Computed values

amorphous InGaZnO4 of low density (5.53 g/cm³), Zn atom (bonded to 4 O; 3.13 Å from the defect) at an O vacancy (charge +2; the missing O was bonded to 2 In and 2 Zn; nearest metals In at 2.0 Å, Zn at 2.5 Å, In at 2.6 Å, Zn at 3.1 Å and Zn at 3.3 Å) by HSE06 on r²SCAN geometries (remark: such values missed their lab check; a learned potential made the glass; includes a lasting rearrangement of the glass; the sign means little, as η is near 1) → ⁶⁷Zn quadrupole coupling constant (C_Q) -18.9 MHz
amorphous GaZnO_x (Ga/Zn = 1/2), Zn atom (bonded to 4 O; 3.44 Å from the defect) at interstitial H (charge +1; as a hydroxyl; nearest metals Zn at 2.5 Å, Zn at 2.7 Å, Zn at 2.8 Å, Ga at 2.8 Å and Ga at 3.1 Å) by r2SCAN meta-GGA (remark: such values missed their lab check; a learned potential made the glass; includes a lasting rearrangement of the glass) → ⁶⁷Zn quadrupole coupling constant (C_Q) 33.3 MHz, η_Q 0.85
C [#227], interstitial cobalt diffusion, path: the lowest for long-range travel, charge +1 by r2SCAN meta-GGA (remark: a rival form or path lies close; this method missed its lab check) → lowest eigenvalue of the saddle-point elastic dipole tensor relative to the orientation-averaged ground state (positive for lattice expansion) -17.1 eV, second-largest eigenvalue of the migration dipole tensor P_sad − ⟨P_gs⟩, ground state averaged over its orientations, positive sign for dilation 12.8 eV, largest principal value of the saddle-point elastic dipole tensor relative to the orientationally averaged ground-state dipole tensor (positive for lattice expansion) 14.2 eV
pre-reaction complex of the gas-phase ligand exchange RhCl(PF3)2 + Si2H6 → RhH(PF3)2 + SiH3SiH2Cl, singlet spin state by r²SCAN-D4//ωB97X-D3(BJ) (remark: not checked against measurements) → H_rel (298 K, separated reactants as zero) -95.8 kJ/mol
non-crystalline In–Ga–Zn oxide with [In]:[Ga]:[Zn] = 1:3:2, H atom (of a hydroxyl; nearest O at 1.016 and 1.47 Å; its O has Zn at 1.98 Å (which has 4 O), Ga at 2.08 Å (5 O), In at 2.21 Å (5 O)) at interstitial H (charge -1; as a hydroxyl; nearest metals Zn at 2.2 Å, Ga at 2.5 Å, Ga at 2.7 Å, In at 2.8 Å and Ga at 3.0 Å) by r2SCAN meta-GGA (remark: such values missed their lab check, which had only other elements; a learned potential made the glass; it may ionize in a larger cell; metals trap two of the electrons, and in HSE06 such forms are almost never as stable as charge +1; includes a lasting rearrangement of the glass) → ²H QCC (C_Q) 0.156 MHz, η_Q 0.01
gas-phase reaction Al(CH3)2Br → Al(CH2)Br + CH4 by ωB97M(2)//PBE0-D3(BJ) (remark: not checked against measurements) → enthalpy change for the reaction at 298 K 289.9 kJ/mol
Sc-doped, O-deficient Pca2_1 Hf0.5Zr0.5O2 with Sc on 6.25% of cation sites and O vacancies on 1.56% (charge-compensating) plus 1.56% (uncompensated) of the O sites, zero stress, single Hf15Zr15Sc2O62 SQS, homogeneous polarization switching via Pbcm, O ions crossing the cation planes by r²SCAN+rVV10 (remark: this method missed its lab check; real films switch at far lower fields) → homogeneous-switching coercive field from the path's steepest slope, forward 16.0 MV/cm, intrinsic coercive field from max. dE/dP along the path, backward switching 15.6 MV/cm
polar orthorhombic (Pca21) ZrO2 with La on 12.5% of the cation sites and compensating vacancies on 3.12% of the O sites, stress-free, one quasi-random Zr28La4O62 cell by HSE06 hybrid DFT (remark: not checked against measurements; the polar phase is strongly distorted) → polycrystalline bulk modulus in the Hill approximation 178 GPa, arithmetic mean of the Voigt and Reuss shear moduli 80 GPa
gaseous LaHEt2, name: diethylhydridolanthanum by ωB97M-V//ωB97X-D3(BJ) → E(cation, rearranged minimum) − E(cation, neutral geometry) -0.97 eV, anion relaxation energy (E_relaxed − E_neutral geometry) -0.21 eV
RhAl [#221], free-standing (110) slab, 0.21 nm thick,, 1 ML thick by r2SCAN meta-GGA (remark: this method missed its lab check on elements' work functions; magnetic here, unlike the bulk, perhaps spuriously) → Φ 4.76 eV
the gas-phase dissociative electron attachment e⁻ + Zr(vinyl)Cl3 → Zr(vinyl)Cl2 + Cl⁻ by CCSD(T)//ωB97X-D3(BJ) (remark: not checked against measurements) → E_th (thermochemical, 0 K) 1.38 eV
nitrogen dangling bond with two Si back-bond neighbors near the interface between nitrided SiO2 and Si(001), 1.9 Å into the amorphous SiO2 from interface 2, total charge 0, reaction: N-H + H′2 → N-H′ + HH′ by HISS + transition-state theory with a kT/h prefactor (remark: one path at one site in one model; the same calculation in HSE06 missed its lab check) → base-10 logarithm of the zero-point-corrected forward rate in s⁻¹ at 125 °C -35.0, base-10 logarithm of the zero-point-corrected forward rate in s⁻¹ at 400 °C -15.2, log10 of the ZPE-corrected reverse rate constant in s⁻¹ at 125 °C -35.1, log10 of the ZPE-corrected reverse rate constant in s⁻¹ at 400 °C -15.2
single Mo adatom on Mo(110) with a 3:1 Mo:Cu mixed surface layer by RPBE (remark: not checked against measurements; the added element's arrangement is assumed) → E_d (hopping, easiest direction) 0.999 eV, activation barrier for atomic exchange between the adatom and the surface layer 1.012 eV
BHI2 → BHI + I (gas phase) by PBE0-D3(BJ)//ωB97X-D3(BJ) (remark: not checked against measurements) → dissociation energy at 0 K 3.54 eV
wurtzite BeO [P63mc], interstitial H, in its lowest form at each charge by HSE06 hybrid DFT (remark: not checked against measurements) → defect level E(+1/-1) − E_v, hydrostatic strain with ΔV/V₀ = -1.5% 5.530 eV, defect level E(+1/-1) − E_v, hydrostatic strain with ΔV/V₀ = +1.5% 5.486 eV, CTL (+1/-1) referenced to the valence band edge, -2% in-plane biaxial strain on (001) 5.522 eV, CTL (+1/-1) referenced to the valence band edge, +2% in-plane biaxial strain on (001) 5.364 eV, thermodynamic transition level ε(+1/-1) relative to the valence band maximum, uniaxial stress along [100] giving -1% strain 5.517 eV, thermodynamic transition level ε(+1/-1) relative to the valence band maximum, uniaxial stress along [100] giving +1% strain 5.480 eV
a bilayer of α-In2Se3-type Ga2Se3 (fourfold side down) on α-In2Se3-type Ga2Se3 (fourfold side up) midway between AcBbA BaAcB and AcBbA CbBaC stacking, sites lettered from the bottom, anions in capitals by HSE06-D3(BJ) on r²SCAN+rVV10 geometries (remark: not checked against measurements; sensitive to the layer spacing, which this method didn't relax) → energy relative to AcBbA BaAcB stacking 20.91 meV per unit cell
dissociative electron ionisation of an isolated PtBr2(CO)2 molecule into PtBr(CO)2⁺, atomic bromine and 2 outgoing electrons by B2GP-PLYP-D3(BJ)//ωB97X-D3(BJ) (remark: not checked against measurements) → E_th (thermochemical, 0 K) 11.24 eV
H/Si0.5Ge0.5(100)-(2×1) (two H per dimer, one on each atom), reaction Ge-H* + PH3 → Ge-PH2* + H2, surface cell area 1.22 nm², p = 10 Pa by transition-state theory on optB88-vdW//r²SCAN+rVV10 (remark: r2SCAN+rVV10 missed its lab check on sticking probabilities; one random arrangement of the alloy; with estimated vibrations) → log10 of the surface reaction rate constant relative to the adsorbed state, k in s⁻¹, T = 250 °C -6.9
anatase TiO2(001) with a terminal hydroxyl coverage of 4.7 OH/nm², reaction O-H* + (O)2Ti(OiPr)2* → (O)3Ti(OiPr)* + iPrOH (later ligand exchange; following O-H* + Ti(OiPr)4 → O-Ti(OiPr)3* + iPrOH and then O-H* + O-Ti(OiPr)3* → (O)2Ti(OiPr)2* + iPrOH; the grafted Ti is bonded to two O of the surface), surface cell area 1.28 nm² by rev-vdW-DF2//r²SCAN+rVV10 (remark: not checked against measurements) → ΔE_rxn (separated products, best site found) 0.97 eV
an extra H atom in amorphous Pd80Si20, in one cell, at the most stable site, with nearby atoms Pd 1.76, Pd 1.94, Pd 1.96, Pd 2.05, Pd 2.15 Å away, without zero-point energy by r2SCAN meta-GGA (remark: this method missed its lab check on diffusion barriers; a learned potential made the glass) → ΔE_sol per atom from H2(g) at the lowest-energy site -0.16 eV
reaction TiF* + H* → Ti* + HF* on Si-terminated C54-TiSi2(111) by rev-vdW-DF2 (remark: this method puts whole depositions too far uphill) → energy change of the surface reaction, each species adsorbed on its own 2.20 eV
layer of Co adatoms on the Co/Si-terminated (100) surface of CoSi, 1.17 nm² surface supercell by rev-vdW-DF2 (remark: the surface itself rearranges; lies above a mixture of thinner and denser layers in rev-vdW-DF2) → φ (coverage 5.1 nm⁻²) 4.78 eV, mean Bader partial charge summed over each adsorbate, at 5.1 adsorbates per square nanometer -0.13 e, φ (coverage 7.7 nm⁻²) 4.84 eV, mean Bader partial charge summed over each adsorbate, at 7.7 adsorbates per square nanometer -0.10 e, φ (coverage 10.2 nm⁻²) 5.02 eV, mean Bader partial charge summed over each adsorbate, at 10.2 adsorbates per square nanometer -0.10 e
Σ67 (337)[1-10] symmetric tilt grain boundary in fcc Al by LAK + Landauer transport (remark: the same calculation in r2SCAN missed its lab check; a lower structure may exist) → area-specific resistance 0.338 fΩ m², average reflection probability R 32.1 %, area-normalized Landauer conductance 0.9498 ×10¹⁵ S/m²
the gas-phase dissociative ionization e⁻ + Mo(MeCp) → Mo + MeCp⁺ + 2 e⁻ by r²SCAN-D4//ωB97X-D3(BJ) (remark: not checked against measurements; a ground state's spin is unsure) → E_th (thermochemical, 0 K) 9.82 eV
amorphous In-Ga-Zn oxide (In:Ga:Zn = 5:1:3), metal atom (of those within 4 Å) whose 1s level changes most at interstitial H (charge +1) by r2SCAN meta-GGA (remark: such values missed their lab check, which had only other elements; a learned potential made the glass; some sites include a lasting rearrangement of the glass) → 8-site mean of the magnitude of C_Q = eQV_zz/h for In-115 where the atom in question is In 218 MHz, smallest absolute ¹¹⁵In quadrupole coupling constant C_Q among 8 sites where the atom is In 78 MHz, largest absolute ¹¹⁵In quadrupole coupling constant C_Q among 8 sites where the atom is In 360 MHz, standard deviation (1σ) of the magnitude of the ¹¹⁵In quadrupolar coupling constant C_Q over 8 In sites 101 MHz, mean magnitude of the ¹¹⁵In quadrupolar coupling constant C_Q over the 5 sites coordinated by 5 O 281 MHz, mean magnitude of the ¹¹⁵In quadrupolar coupling constant C_Q over the 3 sites coordinated by 6 O 113 MHz
gas-phase dissociative ionization e⁻ + nPr → C3H6 + H⁺ + 2 e⁻, parent molecule: propyl radical by PBE0-D3(BJ)//ωB97X-D3(BJ) (remark: not checked against measurements) → E_th (thermochemical, 0 K) 15.13 eV
freestanding ZrO2 membrane with (100) faces and 6 cation layers, derived from the polar oIII polymorph (Pca2_1), c-axis polarization, substitution of 2 F for one O on both sides of the slab (2 per side, cell area 26 Å²) by HSE06 on r²SCAN+rVV10 geometries (remark: this method missed its lab check; the k-mesh can miss a band edge) → ionization energy from the bulk VBM averaged over both surfaces 10.24 eV
8-formula-unit CaTiO3 perovskite supercell with 6 Hf substituted for Ti, one special quasirandom structure, stress-free, space group P1 by r²SCAN+rVV10 (remark: not checked against measurements) → largest deviation of O from its ideal lattice site 0.67 angstrom
4H-SiC [P63mc], Ta on Si's site, 4H polytype, quasi-cubic (k) Si site, charge +1, no free-carrier scattering, 1e20 defects/cm³ by r²SCAN + T-matrix and Boltzmann transport (remark: this method missed its lab check on dopants that give free carriers; the defect's scattering is probably a little low) → 300 K lattice thermal conductivity k_⊥c 139 W/(m K), lattice thermal conductivity along the c axis at 300 K 120 W/(m K)
non-crystalline In–Ga–Zn oxide with [In]:[Ga]:[Zn] = 3:2:1, O atom (bonded to 1 In, 1 Ga and 1 Zn; 2.53 Å from the defect) at an O vacancy holding two H (charge +2; as one H on metal and a hydroxyl; the missing O was bonded to 2 In and 1 Zn; nearest metals In at 1.9 Å, Zn at 2.3 Å, In at 2.6 Å, Ga at 2.9 Å and Ga at 3.3 Å) by HSE06 on r²SCAN geometries (remark: such values missed their lab check; a learned potential made the glass) → ¹⁷O quadrupole coupling C_Q (eQV_zz/h) 5.61 MHz
amorphous In-Ga oxide (In:Ga = 1:1), In atom (neighbours O at 2.04, 2.07, 2.09 and 2.10 Å; nearest metal Ga at 3.17 Å; 2.56 Å from the defect) at an O vacancy (charge +1; the missing O was bonded to 3 In and 1 Ga; nearest metals In at 1.9 Å, In at 2.1 Å, Ga at 2.4 Å, In at 2.6 Å and In at 3.8 Å) by HSE06 on r²SCAN geometries (remark: not checked against measurements; a learned potential made the glass; this method's Ga and In couplings were 30 to 70% too small in two measured radicals; the isotropic part lacks core polarization; this form is never the stable one in HSE06) → isotropic hyperfine parameter a for In-115 89.0 MHz, smallest-magnitude principal value of the ¹¹⁵In hyperfine tensor 83.0 MHz, A_mid(¹¹⁵In) (hyperfine principal value of intermediate magnitude) 84.0 MHz, strongest principal hyperfine coupling to the indium-115 nucleus 100 MHz
PtAg3 [Pm-3m], r2SCAN structure by r²SCAN + spin-orbit coupling + Boltzmann transport with a constant mean free path (remark: not checked against measurements) → orbital magnetoresistance with the field perpendicular to the current (three-axis average, field × mean free path = 100 T nm) 0.98 %, orbital magnetoresistance with the field perpendicular to the current (three-axis average, field × mean free path = 1000 T nm) 18 %, orbital LMR at B × MFP = 100 T nm (mean of three axes) 0.17 %, orbital LMR at B × MFP = 1000 T nm (mean of three axes) 4.0 %